DFT results

crystal; system; method; remark; ⁶⁷Zn quadrupole coupling constant (C_Q) [MHz]
amorphous InGaZnO4 (cooled at 270 K/ps); Zn atom (bonded to 4 O at 1.92 to 2.03 Å), defect-free, quenched sample 3; LAK on r²SCAN geometries; "such values missed their lab check; a learned potential made the glass"; 20.9